DFT results

Pb4CdSTe4 (space group #166) by PET-OMat-S (machine-learned potential) -> C44 15.78 GPa, Poisson's ratio (Voigt–Reuss–Hill average) 0.350, longitudinal wave velocity of the polycrystalline aggregate 2.769 km/s, transverse elastic wave velocity in the polycrystal 1.329 km/s, θD from elastic constants 139.8 K
PtPdNi2Si2 (space group P3m1) by PET-OMat-S (machine-learned potential) -> C44 55.34 GPa, Poisson's ratio (Voigt–Reuss–Hill average) 0.355, longitudinal wave velocity of the polycrystalline aggregate 4.515 km/s, transverse elastic wave velocity in the polycrystal 2.141 km/s, θD from elastic constants 301.5 K
Ti3W5 (space group #119) by PET-OMAD-S (machine-learned potential) -> C44 59.84 GPa, Poisson's ratio (Voigt–Reuss–Hill average) 0.370, longitudinal wave velocity of the polycrystalline aggregate 4.534 km/s, transverse elastic wave velocity in the polycrystal 2.061 km/s, θD from elastic constants 276.8 K
ZrSi2O6 (space group P-31m) by PET-OMAD-S (machine-learned potential) -> C44 148.9 GPa, Poisson's ratio (Voigt–Reuss–Hill average) 0.264, longitudinal wave velocity of the polycrystalline aggregate 9.530 km/s, transverse elastic wave velocity in the polycrystal 5.396 km/s, θD from elastic constants 845.6 K
ScIrCoGa (space group #216) by BEEF-vdW -> C44 91.67 GPa, Poisson's ratio (Voigt–Reuss–Hill average) 0.295, longitudinal wave velocity of the polycrystalline aggregate 5.084 km/s, transverse elastic wave velocity in the polycrystal 2.742 km/s, θD from elastic constants 373.1 K
Ta3W2Ru (space group #123) by SevenNet-l3i5 (machine-learned potential) -> C44 58.08 GPa, Poisson's ratio (Voigt–Reuss–Hill average) 0.407, longitudinal wave velocity of the polycrystalline aggregate 4.217 km/s, transverse elastic wave velocity in the polycrystal 1.669 km/s, θD from elastic constants 220.4 K
Sc2CuGa3 (space group P3m1) by PET-OMat-S (machine-learned potential) -> C44 69.66 GPa, Poisson's ratio (Voigt–Reuss–Hill average) 0.211, longitudinal wave velocity of the polycrystalline aggregate 5.405 km/s, transverse elastic wave velocity in the polycrystal 3.272 km/s, θD from elastic constants 414.4 K
RuNiAgAl2 (space group #107) by PET-OMat-S (machine-learned potential) -> C44 77.43 GPa, Poisson's ratio (Voigt–Reuss–Hill average) 0.293, longitudinal wave velocity of the polycrystalline aggregate 5.503 km/s, transverse elastic wave velocity in the polycrystal 2.978 km/s, θD from elastic constants 411.2 K
In2GaAl2Sb5 (space group #160) by PET-MAD-S 1.6 (machine-learned potential) -> C44 20.82 GPa, Poisson's ratio (Voigt–Reuss–Hill average) 0.282, Vickers hardness (empirical model) 3.561 GPa, longitudinal wave velocity of the polycrystalline aggregate 3.918 km/s, transverse elastic wave velocity in the polycrystal 2.158 km/s, θD from elastic constants 226.6 K
TiZrSb (space group #107) by MACE-MPA-0 (machine-learned potential) -> C44 73.43 GPa, Poisson's ratio (Voigt–Reuss–Hill average) 0.278, longitudinal wave velocity of the polycrystalline aggregate 5.360 km/s, transverse elastic wave velocity in the polycrystal 2.971 km/s, θD from elastic constants 362.4 K
CsK4CuO2S (space group P4/mmm) by MACE-MPA-0 (machine-learned potential) -> C44 2.27 GPa, Poisson's ratio (Voigt–Reuss–Hill average) 0.343, longitudinal wave velocity of the polycrystalline aggregate 3.390 km/s, transverse elastic wave velocity in the polycrystal 1.657 km/s, θD from elastic constants 180.4 K
MoRu2Ni (space group #187) by SevenNet-l3i5 (machine-learned potential) -> C44 31.80 GPa, Poisson's ratio (Voigt–Reuss–Hill average) 0.404, longitudinal wave velocity of the polycrystalline aggregate 5.373 km/s, transverse elastic wave velocity in the polycrystal 2.158 km/s, θD from elastic constants 303.9 K
In3Al2NAs4 (space group #160) by PET-MAD-S 1.6 (machine-learned potential) -> C44 28.37 GPa, Poisson's ratio (Voigt–Reuss–Hill average) 0.296, Vickers hardness (empirical model) 4.906 GPa, longitudinal wave velocity of the polycrystalline aggregate 4.710 km/s, transverse elastic wave velocity in the polycrystal 2.534 km/s, θD from elastic constants 294.6 K
TaNb3CN3 (space group P3m1) by SevenNet-0 (machine-learned potential) -> C44 14.07 GPa, Poisson's ratio (Voigt–Reuss–Hill average) 0.444, longitudinal wave velocity of the polycrystalline aggregate 5.694 km/s, transverse elastic wave velocity in the polycrystal 1.814 km/s, θD from elastic constants 257.3 K
TiIrAg2 (space group #123) by PET-OMat-S (machine-learned potential) -> C44 54.55 GPa, Poisson's ratio (Voigt–Reuss–Hill average) 0.349
In3Ga2As2Bi3 (space group #160) by SevenNet-0 (machine-learned potential) -> C44 10.93 GPa, Poisson's ratio (Voigt–Reuss–Hill average) 0.358, longitudinal wave velocity of the polycrystalline aggregate 2.793 km/s, transverse elastic wave velocity in the polycrystal 1.313 km/s, θD from elastic constants 137.1 K
MnSi (space group #221) by LDA -> C44 148.4 GPa, Poisson's ratio (Voigt–Reuss–Hill average) 0.289, longitudinal wave velocity of the polycrystalline aggregate 8.056 km/s, transverse elastic wave velocity in the polycrystal 4.386 km/s, θD from elastic constants 668.7 K; vs observed: MnSi (B20, P213): Debye temperature 534 K (polycrystal, calorimetric, zero field, 2-18 K fit including magnetic spin-wave term, relaxation calorimetry)
CdZn3O4 (space group #166) by PET-OMat-S (machine-learned potential) -> C44 51.05 GPa, Poisson's ratio (Voigt–Reuss–Hill average) 0.348, longitudinal wave velocity of the polycrystalline aggregate 5.587 km/s, transverse elastic wave velocity in the polycrystal 2.700 km/s, θD from elastic constants 405.9 K
NbMoSi4 (space group #123) by SevenNet-0 (machine-learned potential) -> C44 48.30 GPa, Poisson's ratio (Voigt–Reuss–Hill average) 0.358, longitudinal wave velocity of the polycrystalline aggregate 6.702 km/s, transverse elastic wave velocity in the polycrystal 3.149 km/s, θD from elastic constants 434.6 K
In4BSb5 (space group #160) by SevenNet-0 (machine-learned potential) -> C44 10.12 GPa, Poisson's ratio (Voigt–Reuss–Hill average) 0.387, Vickers hardness (empirical model) 1.337 GPa, longitudinal wave velocity of the polycrystalline aggregate 2.955 km/s, transverse elastic wave velocity in the polycrystal 1.270 km/s, θD from elastic constants 133.7 K
Rb2NaLiS2 (space group P-4m2) by PET-OMat-S (machine-learned potential) -> C44 10.46 GPa, Poisson's ratio (Voigt–Reuss–Hill average) 0.280, longitudinal wave velocity of the polycrystalline aggregate 3.741 km/s, transverse elastic wave velocity in the polycrystal 2.069 km/s, θD from elastic constants 230.0 K
PdGa2 (space group #140) by PET-MAD-S 1.6 (machine-learned potential) -> C44 33.89 GPa, largest normal-mode wavenumber at the simulation cell's Brillouin-zone center 253.3 1/cm, Poisson's ratio (Voigt–Reuss–Hill average) 0.386, longitudinal wave velocity of the polycrystalline aggregate 4.031 km/s, transverse elastic wave velocity in the polycrystal 1.735 km/s, θD from elastic constants 230.9 K
Hf2RuAu (space group Fm-3m) by PBEsol -> C44 57.14 GPa, Poisson's ratio (Voigt–Reuss–Hill average) 0.435
In5AlN4As2 (space group #156) by PBEsol -> C44 25.28 GPa, Poisson's ratio (Voigt–Reuss–Hill average) 0.331, Vickers hardness (empirical model) 5.652 GPa, longitudinal wave velocity of the polycrystalline aggregate 4.919 km/s, transverse elastic wave velocity in the polycrystal 2.474 km/s, θD from elastic constants 313.7 K